DFT results

WNb2CN2 (Amm2), (010) face, 13.3 Å thick layer by DFT-PBE => surface energy 2.94 J/m2
P2-CoNaO2, V_Co× defect, calculated in a cell of 32 atoms by DFT-PBEsol => net spin moment of the cell 3 μB, largest spin moment on one atom 0.568 μB
Ga2InAs3 (Imm2), (100) face, 8.1 Å thick layer by DFT-PBE (remark: doubtful: the cell isn't fully relaxed) => surface energy 0.49 J/m2
ferroelectric TaLiO3, V_O× defect, 40-atom cell, chemical potentials of the pure elements by DFT (r2SCAN) (remark: doubtful: it includes the strain energy of another functional's geometry) => formation energy 6.96 eV